the reaction Ru(tmm)(CO)2* → Ru(tmm)(CO)* + CO* on Al/Ru-terminated RuAl(110) (tmm: trimethylenemethane) was studied in RPBE//rev-vdW-DF2 (remark: this method puts whole depositions too far uphill), where its reaction energy (each species adsorbed separately) equals -0.66 eV.
Within r2SCAN+rVV10, the band of the bend of NH bonded to Hf and two Si (the lower in wavenumber of 2 such; one mode per cell) at the reacting site after the step N-H* + Hf(NMe2)4 → N-Hf(NMe2)3* + HNMe2 on amorphous Si3N4 with 4.3 NH2/nm² and 4.3 NH/nm² (slab model with a cell area of 1.2 nm²) (remark: not checked against measurements; one small patch, and a learned potential made the glass; the product may have lower forms) is found to have an infrared intensity (per cell, field normal to the surface) of 73 km/mol.
Within r2SCAN+rVV10, the reaction Sn-O-H* + AlMe3 → Sn-O-AlMe2* + CH4 (next cycle's ligand exchange; following O-H* + SnCl4 → O-SnCl3* + HCl and then O-SnCl3* + H2O → O-SnCl2(OH)* + HCl and then O-SnCl2(OH)* + H2O → O-SnCl(OH)2* + HCl and then O-SnCl(OH)2* + H2O → O-Sn(OH)3* + HCl; the grafted Sn is bonded to one O and one OH of the surface) on hydroxylated α-cristobalite SiO2(101) (single silanols, 4.9 OH/nm²) (computational cell spanning 1.63 nm^2) (remark: the starting surface has a lower form) is found to have a highest occupied level of the slab (before the step, relative to vacuum) of -7.86 eV, a lowest unoccupied level of the slab (before the step, relative to vacuum) of -2.91 eV and a change in the cell's outward dipole (at the transition state, from the surface before the step) of -0.18 e Å.
Within harmonic transition-state theory on RPBE//rev-vdW-DF2, the conversion of surface-bound (CH3)2NNH2 to surface-bound CH3N(CH2)NH2 and one H adatom on Mo(110) with acac preadsorbed at an areal density of 2.3 nm⁻² (1.75 nm² cell, acac: acetylacetonate) (remark: the layer has a lower arrangement that the search missed; may be too fast, as any rise to the separated fragments isn't counted; the reactant is unbound in this method, so this means little) is found to have a log10 of the forward rate constant in s⁻¹ (200 °C) of 7.9, a log10 of the forward rate constant in s⁻¹ (300 °C) of 8.7 and a log10 of the forward rate constant in s⁻¹ (400 °C) of 9.4.
Within ωB97X-D3(BJ), the transition state of the gas-phase oxidative addition Ir(Me-amd)(CO)2 + Si2H6 → Ir(Me-amd)(SiH3)2(CO)2 (singlet path; Me-amd: N,N'-dimethylacetamidinate) is found to have a Si-Si distance (breaking bond) of 2.41 Å, a Si-Si Mayer bond order (breaking bond) of 0.90, a Ir-Si distance (shorter forming bond) of 2.62 Å, a Ir-Si Mayer bond order (shorter forming bond) of 0.30, a Ir-Si distance (longer forming bond) of 2.87 Å and a Ir-Si Mayer bond order (longer forming bond) of 0.12.
The reaction Sn* + F* + CH3SH(g) → Sn(SCH3)* + HF(g) at a top Sn atom (originally bonded to 6 F) on SnF4 (001) (in-plane supercell area: 1.65 nm2) was studied in HSE06-D3(BJ)//r2SCAN+rVV10 (remark: not checked against measurements), where its reaction energy of the ligand's uptake equals -0.62 eV.
Within HSE06-D3(BJ)//r2SCAN+rVV10, the reaction Te (adatom) + P (top layer) → Te (top layer) + P (adatom) (incorporation of an adatom) on bare GaP(110) (computational cell spanning 1.25 nm^2) (remark: its k-points omit Γ, so the gap may be too wide) is found to have a computed gap of the thin slab with its surface states (with Te as an adatom) of 2.24 eV, a highest occupied level of the slab (with Te as an adatom, relative to vacuum) of -5.97 eV, a lowest unoccupied level of the slab (with Te as an adatom, relative to vacuum) of -3.73 eV, a computed gap of the thin slab with its surface states (with Te in the top layer, and the P atom that it displaced as an adatom nearby) of 2.08 eV, a highest occupied level of the slab (with Te in the top layer, and the P atom that it displaced as an adatom nearby, relative to vacuum) of -5.81 eV and a lowest unoccupied level of the slab (with Te in the top layer, and the P atom that it displaced as an adatom nearby, relative to vacuum) of -3.74 eV.
Within RPBE on r2SCAN geometries, Ge_i in amorphous Ta50N32O18 (largest-void insertion with ionic relaxation, mean of the per-site values) (remark: not checked against measurements; a learned potential made the glass) is found to have a solution energy (against bulk Ge) of 1.07 eV.